Calculated properties

crystal	system	functional	remark	result
freestanding AlN thin film with (10-10) orientation and 6 cation layers derived from the wurtzite structure (P63mc)	3×2 cell with bare faces: 1 Lu substituted for Al, 92 Å² cell, dopant layer = outermost cation layer	r2SCAN+rVV10	not checked against measurements	solution energy (taking up rock-salt LuN and giving off wurtzite AlN) 0.098 eV per Lu; doping-induced change in the vacuum level difference (dopant-side surface minus opposite surface) -0.72 eV
a free-standing (001) film of 6 cation layers cut from monoclinic (P21/c) Hf0.5Zr0.5O2	Hf and Zr in alternate planes, 2×1 cell, bare, doped with 2 Lu for Hf and 1 O vacancy per 53 Å² cell, dopants in the second cation layer at the face with the lower vacuum level before doping	LDA on r2SCAN+rVV10 geometries	not checked against measurements	ΔE_sol for host + bixbyite Lu2O3 → Lu-doped host + monoclinic HfO2 0.394 eV per Lu; doping-induced change in the vacuum-level step (face with the higher undoped vacuum level minus face with the lower) -0.57 eV